With DFT (r2SCAN), we obtain for CoAl2Si2 (C2/m) a lowest mode Grüneisen parameter among Γ-point phonons above 50 cm⁻¹ of 1.20, a Grüneisen parameter γ of the highest Γ-point mode of 1.48, a pressure coefficient of the highest zone-center phonon frequency of 4.88 cm⁻¹ per GPa, a highest Γ-point phonon frequency without LO–TO splitting of 440 cm-1, a pressure coefficient of the highest-frequency Raman mode of 4.88 cm⁻¹ per GPa and a bulk modulus from hydrostatic compression of 133 GPa.
With DFT (r2SCAN), we obtain for TbNiGe (Pnma) a lowest mode Grüneisen parameter among Γ-point phonons above 50 cm⁻¹ of 0.28, a Grüneisen parameter γ of the highest Γ-point mode of 1.70, a pressure coefficient of the highest zone-center phonon frequency of 3.59 cm⁻¹ per GPa, a highest Γ-point phonon frequency without LO–TO splitting of 233 cm-1, a pressure coefficient of the highest-frequency Raman mode of 3.59 cm⁻¹ per GPa and a bulk modulus from hydrostatic compression of 111 GPa.